1. GaAlN2 in P3m1: BSE on r²SCAN N K-edge linear dichroism 1.76 Mb, BSE depth of the lowest-energy N K-edge XAS peak below the CBM -1.3 eV
2. MnTiSe4 in P2/m: r2SCAN meta-GGA crystallographic density D_x 5.07 g/cm³, formation energy with respect to competing phases 25 meV/atom, cohesive energy per atom 3.97 eV per atom, electronic density of states at the Fermi level N(E_F) 0.27 per eV per atom
3. Tl2PdSe2 in Pbam: r²SCAN+rVV10 compression modulus 43 GPa
4. SrPtSn3 in I4mm: r2SCAN meta-GGA compression modulus 70 GPa
5. AgCdGaTe3 in C2221: r²SCAN+rVV10 shear modulus G 16 GPa, E-modulus 43 GPa
6. Li2MgSiTe4 in I-42m: PBEsol, with the gap widened to HSE06's high-frequency dielectric constant with the band gap corrected to the HSE06 value 5.7, static relative permittivity ε_r with the bandgap opened to match HSE06 7.9
7. B2 FeCo in Pm-3m: r²SCAN+rVV10, for the best-conducting or the mean polarisation (remark: above a zero of ε1 at 2.13 eV that is too damped to count) E_pl of the lowest plasmon mode (best-conducting or average polarization) 8.91 eV
8. huntite-type PrGa3(BO3)4: Boltzmann equation in r²SCAN wave-like tunneling fraction of the lattice thermal conductivity at 300 K from the Boltzmann transport equation with r2SCAN 9.84 %, max-to-min anisotropy ratio of the phonon thermal conductivity at 300 K from r²SCAN BTE calculations 1.10, lattice contribution to the thermal conductivity along the least conducting axis at 300 K, calculated by solving the BTE with the r²SCAN functional 4.82 W/mK, average frequency-normalised phonon linewidth at 300 K (Boltzmann transport, r2SCAN) 1.74 %, mean phonon thermal conductivity at 300 K calculated with the r2SCAN functional 5 W/mK
9. quaternary Heusler TiFeCoAl: HSE06, without spin-orbit coupling calculated absorber energy bandgap (E_g) in the photodiode 1.45 eV
10. Hf3Sb in I-4: r2SCAN meta-GGA rms electron velocity at the Fermi level 1.79 10⁵ m/s, a-axis plasma energy ħω_p 1.17 eV, plasma energy along the b direction 1.17 eV, c-axis plasma energy ħω_p 1.88 eV
11. Li2NiW2O8 in P-1: HSE06, on the structure from r²SCAN+U, of the electrons alone, at long wavelengths refractive index anisotropy (Δn) 0.100, refractive index n 2.045
12. CsCl-type cobalt monoaluminide: DFT (PBEsol) formation energy per atom -0.62 eV per atom [measured: formation enthalpy -26.4 kcal/mol, or -0.572 eV/atom (298 K)]
13. ordered InAs0.25P0.75 in Amm2: G0W0 from r²SCAN G0W0 Fermi surface complexity factor for holes 1.3, G0W0 hole effective mass along the lightest direction 0.33 m₀, G0W0 hole effective mass along the heaviest direction 0.69 m₀, assured N_v*K* for holes from single-shot GW 1.3, assured DOS mass m_d* for holes from G₀W₀ 0.56 m₀
14. ScRu3Al2 in Cmmm: r2SCAN meta-GGA mean atomic volume 14.3 Å3/atom
15. Sc4BiS2 in Cmcm: Eliashberg theory (on r²SCAN's linear response, with PBEsol's spin-orbit correction) Sommerfeld constant from r2SCAN with any spin-orbit coupling correction included 7.74 mJ/(mol K²), anisotropic Eliashberg T_c (r2SCAN, with any spin-orbit correction) 0.0 K, EPC constant λ 0.28, isotropic Eliashberg T_c (r2SCAN, SOC-corrected where applicable) 0.0 K, λ⟨ω²⟩ (r2SCAN, with any SOC correction) 127 meV², logarithmic average phonon frequency ω_log in r2SCAN, including any spin-orbit correction 15.8 meV
16. LaPaS4 in R-3m: r2SCAN meta-GGA mean atomic volume 24.3 Å3/atom